First-principles data

[r2SCAN+rVV10] HgCuPS4 (Pna2_1): enthalpy of formation = -0.32 eV/atom